tetragonal (P42/nmc) HfO2 with Y on 6.25% of the cation sites and compensating vacancies on 1.56% of the O sites, clamped to the polar phase's (001) plane at +1% biaxial strain, in its own lowest orientation, one quasi-random Hf30Y2O63 cell; HSE06 on r²SCAN+rVV10 geometries (remark: not checked against measurements; the tetragonal cell is distorted, and is tetragonal only on average); highest filled level relative to the polar Pca21 film's (aligned at the anions) 0.01 eV; lowest empty level relative to the polar Pca21 film's (aligned at the anions) 0.99 eV
polar orthorhombic ZrO2 (space group 29) with cation-site Ga at 6.25% and compensating O vacancies on 1.56% of the O sublattice, ε_xx = ε_yy = +3% referred to the polar phase's (111) plane, this phase's own lowest-energy orientation, one SQS realization, Zr30Ga2O63; HSE06 on r²SCAN+rVV10 geometries (remark: not checked against measurements; the polar phase is strongly distorted; the best-oriented polar phase is strongly distorted); highest filled level relative to the polar Pca21 film's (aligned at the anions) 0.00 eV; lowest empty level relative to the polar Pca21 film's (aligned at the anions) 0.00 eV
antipolar orthorhombic Pbca Hf0.5Zr0.5O2 with a tin cation fraction of 6.25%, ε_xx = ε_yy = +2% referred to the polar phase's (111) plane, this phase's own lowest-energy orientation, one SQS realization, Hf15Zr15Sn2O64; HSE06 on r²SCAN+rVV10 geometries (remark: not checked against measurements); highest filled level relative to the polar Pca21 film's (aligned at the anions) -0.05 eV; lowest empty level relative to the polar Pca21 film's (aligned at the anions) -0.25 eV
polar orthorhombic (Pca21) ZrO2 with Er on 6.25% of the cation sites and compensating vacancies on 1.56% of the O sites, clamped to the polar phase's (001) plane at +2% biaxial strain, in its own lowest orientation, one quasi-random Zr30Er2O63 cell; HSE06 on r²SCAN+rVV10 geometries (remark: not checked against measurements; 4f levels left out); highest filled level relative to the polar Pca21 film's (aligned at the anions) -0.02 eV; lowest empty level relative to the polar Pca21 film's (aligned at the anions) 0.04 eV
tetragonal (P42/nmc) phase of ZrO2 doped with Be on 3.12% of cation sites, with 1.56% of the O sites vacant for charge compensation, ε_xx = ε_yy = -2% referred to the polar phase's (001) plane, this phase's own lowest-energy orientation, one SQS realization, Zr31BeO63; HSE06 on r²SCAN+rVV10 geometries (remark: not checked against measurements); highest filled level relative to the polar Pca21 film's (aligned at the anions) -0.08 eV; lowest empty level relative to the polar Pca21 film's (aligned at the anions) 0.37 eV
Ti-doped polar orthorhombic ZrO2 (Pca2₁) with Ti on 12.5% of cation sites, ε_xx = ε_yy = +2% referred to the polar phase's (111) plane, this phase's own lowest-energy orientation, one SQS realization, Zr28Ti4O64; HSE06 on r²SCAN+rVV10 geometries (remark: not checked against measurements; the polar phase is strongly distorted; the best-oriented polar phase is strongly distorted); highest filled level relative to the polar Pca21 film's (aligned at the anions) 0.00 eV; lowest empty level relative to the polar Pca21 film's (aligned at the anions) 0.00 eV
tetragonal (P42/nmc) phase of HfO2 doped with La on 6.25% of cation sites, with 1.56% of the O sites vacant for charge compensation, ε_xx = ε_yy = +3% referred to the polar phase's (111) plane, this phase's own lowest-energy orientation, one SQS realization, Hf30La2O63; HSE06 on r²SCAN+rVV10 geometries (remark: not checked against measurements; the tetragonal cell is distorted, and is tetragonal only on average); highest filled level relative to the polar Pca21 film's (aligned at the anions) 0.02 eV; lowest empty level relative to the polar Pca21 film's (aligned at the anions) 0.80 eV